fluorite-type strontium dichloride (#225), temperature: 300 K by r2SCAN+rVV10 -> Λ_median of heat-carrying phonons 8.5 nm, median group velocity of heat-carrying phonons 2.6 km s⁻¹, τ_median of heat-conducting phonons 3.1 ps
FePd5 (Cmmm) by r²SCAN (remark: without LO-TO splitting) -> highest optical phonon frequency at Γ 218 cm-1
KGa3 (I-4m2), at 300 K by r²SCAN -> cutoff frequency for 50% of the phonon heat transport 36 cm-1, cutoff frequency for 90% of the phonon heat transport 84 cm-1
BaCa2Te3 (#164), temperature: 600 K by r2SCAN+rVV10 -> κL along a 2.0 W/mK, b-axis lattice thermal conductivity 2.0 W/mK, lattice thermal conductivity along [001] 2.2 W/mK
AgInHfS4 (Imma) by HSE06 + SOC -> intrinsic thermopower at 900 K with a scattering rate proportional to the density of states -836 μV K⁻¹
Mg2CdSe3 (Cc), electrons by r2SCAN + SOC -> thermopower S with 1e+18 carriers/cm³ at room temperature -287 μV K⁻¹, thermopower S with 1e+19 carriers/cm³ at room temperature -116 μV K⁻¹, thermopower S with 1e+20 carriers/cm³ at room temperature -30 μV K⁻¹
Sr2TaN3 (C2/c), holes by HSE06 + SOC -> thermopower S with 1e+18 carriers/cm³ at 900 K 784 μV K⁻¹, thermopower S with 1e+19 carriers/cm³ at 900 K 585 μV K⁻¹, thermopower S with 1e+20 carriers/cm³ at 900 K 387 μV K⁻¹, thermopower S with 1e+21 carriers/cm³ at 900 K 191 μV K⁻¹
SrV2O6 (strontium metavanadate) (#162), n-type carriers by HSE06 + SOC -> thermopower S with 1e+18 carriers/cm³ at room temperature -700 μV K⁻¹, thermopower S with 1e+19 carriers/cm³ at room temperature -502 μV K⁻¹, thermopower S with 1e+20 carriers/cm³ at room temperature -303 μV K⁻¹, thermopower S with 1e+21 carriers/cm³ at room temperature -110 μV K⁻¹
Ga2SeS2 (#44), mobile holes (h⁺) by r2SCAN + SOC (remark: The undoped crystal's own electrons and holes change the coefficient by 10 μV/K or more up to 10¹⁸ per cm³ at 900 K, and the second set's often at heavier doping and lower temperature too. Those values hang on the gap, and on giving electrons and holes the same relaxation time. r2SCAN usually makes a gap too narrow. HSE06 gives these bands a gap of 1.66 eV) -> highest power factor normalised by the relaxation time at room temperature with a Seebeck coefficient of magnitude no less than 100 microvolts per K 11 ×10¹⁰ W/(m K² s)
Ca7CuPt2O12 (#5) by r2SCAN and HSE06 -> highest electromechanical coupling k² in the thickness-shear mode 1.0 %, max. e31,f (clamped film) 0.15 C/m², maximum energy harvesting figure of merit 0.17 GPa
BiSiSe3 (#148), n-type carriers by r2SCAN + SOC (remark: The undoped crystal's own electrons and holes change the coefficient by 10 μV/K or more up to 10¹⁸ per cm³ at 600 K and up to 10¹⁹ at 900 K, and the second set's often at heavier doping and lower temperature too. Those values hang on the gap, and on giving electrons and holes the same relaxation time. r2SCAN usually makes a gap too narrow. HSE06 gives these bands a gap of 0.72 eV) -> thermopower S with 1e+18 carriers/cm³ at room temperature -317 μV K⁻¹, thermopower S with 1e+19 carriers/cm³ at room temperature -146 μV K⁻¹, thermopower S with 1e+20 carriers/cm³ at room temperature -60 μV K⁻¹, thermopower S with 1e+21 carriers/cm³ at room temperature -45 μV K⁻¹
MnInCr4Se8 (#216) by r²SCAN -> V/N 22.5 Å^3/atom